Computed values

Within PBE+U, TaMn3B4O12 [R32] is found to have a highest spin magnetic moment among all atomic sites of 4.440 μ_B.